Calculated properties

| formula | symmetry | case | method | result |
|---|---|---|---|---|
| Na3PbSb3Te7 | R3 | - | r2SCAN+rVV10 | effective mass of electrons 0.24 m_e |
| Mo2Be2C3 | P63/mmc | - | r2SCAN meta-GGA | volumetric mass density 6.69 g/cc; cohesive energy 6.17 eV/atom; electronic DOS g(EF) 0.124 per eV per atom |
| BaCd2P2 | P-3m1 | - | r2SCAN+rVV10 | effective hole mass mh* along the direction of largest mass 0.69 m_e; energy separation between the highest and second-highest valence bands at the VBM k-point 0.00 eV; smallest splitting between the lowest and next conduction bands near the conduction band minimum 0.04 eV; smallest separation ΔE_min to the next band for near-edge hole states 0.00 eV; mean effective mass m* of the heavier charge carrier 0.41 m_e |
| Al2Bi2Cs2O7 | P-3m1 | - | HSE06 hybrid DFT | computed energy gap 4.79 eV |
| AuSiY | P63/mmc | - | r2SCAN meta-GGA | rms electron velocity at the Fermi level 4.66 10⁵ m/s |
| KP3Si2 | C2/c | - | HSE06 hybrid DFT | computed energy gap 1.67 eV |
| B2Nb3O12Rb3 | P31m | - | r2SCAN meta-GGA | hydrostatic charge constant (dh) 24.2 pC/N; algebraically smallest principal piezoelectric strain constant under a polar-axis field -5.8 pC/N; highest piezoelectric charge constant in shear 32.3 pC/N; maximum thickness-shear mode (TSM) coupling k² 26.5 % |
| Nb3Ti2 | I4/mmm | - | r2SCAN meta-GGA | spectral width of the hyperbolic region 0.00 eV; C* value in CIELAB colour space 4; color coordinate L* 76; redness (a*) 4; yellowness (b*) -1; minimum principal-axis plasma energy ħω_p,min 4.64 eV |
| GeO6Si2 | C2 | - | HSE06 hybrid DFT | computed Eg^dir 6.98 eV |
| Th2SiH3 | P-3m1 | - | r2SCAN meta-GGA | net magnetization 0.00 μB per atom |
| GeS3Sc | R-3 | - | DFT-LDA | computed energy gap 1.07 eV |
| Cl3Fr | R-3m | - | r2SCAN+rVV10 | net magnetization 0.00 μB per atom |
| BiNb6Sn | Pm-3 | (201) surface | GGA-PBEsol | vacuum work function 4.09 eV |
| rubidium hexafluoroplumbate | P-3m1 | - | r2SCAN meta-GGA | ε∞ 2.25; lowest optical phonon frequency at Γ 41 1/cm; ω_max(Γ) with LO–TO splitting 518 1/cm |
| tetragonal scheelite bismuth vanadate | - | - | r2SCAN meta-GGA | ε∞ 6.47; lowest optical phonon frequency at Γ 55 1/cm; ω_max(Γ) with LO–TO splitting 887 1/cm; average frequency of the IR-active modes 81 1/cm |
| AgIn3Se5 | C222 | - | HSE06 hybrid DFT | computed Eg^dir 1.03 eV |
| As3Cl2LiO4 | Cc | - | r2SCAN+rVV10 | atomic volume 16.6 Å^3/atom |
| B4F3HO5 | P21 | - | r2SCAN meta-GGA | volumetric mass density 2.67 g/cc; decomposition energy ΔEd (compound minus competing phases) 22 meV/atom; cohesive energy 5.90 eV/atom |
| 2H delafossite copper indium oxide | - | - | HSE06 hybrid DFT | computed energy gap 1.68 eV |
| In5Se8Tl3 | P422 | - | r2SCAN+rVV10, averaged at 300 K | average effective mass of holes 0.47 m_e |
| Zr2ReTc3 | P63/mmc | - | r2SCAN meta-GGA | volumetric mass density 10.72 g/cc; decomposition energy ΔEd (compound minus competing phases) 7 meV/atom; cohesive energy 6.65 eV/atom; electronic DOS g(EF) 0.88 per eV per atom |
| BaSnTe2 | R-3m | - | r2SCAN+rVV10 | effective mass of electrons 0.29 m_e |
| GaGeIr | F-43m | - | r2SCAN meta-GGA | computed energy gap 0.00 eV |
| FeLa2N4Y | Pmmm | - | r2SCAN meta-GGA | E_f -1.33 eV/atom |